When the (100) facet of BaCd8Hg15Mg8S32 (No. 82) is calculated with r2SCAN, the surface energy γ is 0.90 J m⁻².
When a neutral O vacancy in Na2NpO4 (Pbca) (O-rich) is calculated with r2SCAN+U, the E_form is 3.61 eV.